Computed values

r2SCAN run on Sr4TiRuO8 [Cmmm] finished: calculated band gap E_g = 0.2 eV
r2SCAN run on Hf3SnO8 [P2] finished: calculated band gap E_g = 4.4 eV